DFT results

Crystal  Symmetry  Theory  Result  experiment
vysotskite (PdS)  P42/m  r2SCAN  calculated density 6.61 g/cm³; energy above the convex hull of competing phases -128 meV atom⁻¹; energy of cohesion 3.99 eV/atom  density = 6.6 g/cm³ (B34), cohesive energy = 724 kJ/mol (heats of formation)
HfNb2O7  No. 205  HSE06  HSE06 maximum zone-center phonon frequency without the non-analytical term correction 1016 1/cm; integrated molar absorption coefficient of the strongest IR line at the HSE06 level 9511 km/mol per formula unit; total IR intensity per unit volume (HSE06) 77.90 km/mol per Å³; fraction of the total IR intensity in the strongest line (HSE06) 63 %; frequency ω of the mode with the highest IR intensity at the HSE06 level 738 1/cm  -
CuZn2AlTe4  I-42m  HSE06  HSE06 maximum zone-center phonon frequency without the non-analytical term correction 309 1/cm; integrated molar absorption coefficient of the strongest IR line at the HSE06 level 507 km/mol per formula unit; total IR intensity per unit volume (HSE06) 6.11 km/mol per Å³; fraction of the total IR intensity in the strongest line (HSE06) 37 %; frequency ω of the mode with the highest IR intensity at the HSE06 level 309 1/cm  -
Sr6ScAl(BO3)6  R-3  r2SCANh  theoretical VBM–CBM gap 6.47 eV  -
Na2MgSnS4  No. 82  r2SCAN  E_form -1.16 eV/atom  -
ordered Bi2Te1.5Se1.5  No. 160  strained cells' stresses (r2SCAN+rVV10)  longitudinal modulus used as AMSET input 56 GPa  -
CuGaSnS4  No. 82  r2SCAN+rVV10  lattice contribution to the thermal conductivity at 300 K, maximized over direction (Boltzmann equation, r2SCAN functional) 11.48 W/m·K  -
ZnAlAsS  No. 160  HSE06 with spin-orbit coupling where it matters, at 300 K  electron density-of-states effective mass (HSE06) 0.20 mₑ  -